DFT results

Crystal; System; Method; Remark; Hill bulk modulus, BH [GPa]; Hill shear modulus, GH [GPa]
Y- and Nb-codoped o-HfO₂ (Pca2₁), Y at 6.25% and Nb at 6.25% of the cation sublattice; zero stress, one Hf₂₈Y₂Nb₂O₆₄ special quasirandom structure (SQS); HSE06; not checked against measurements; 209; 113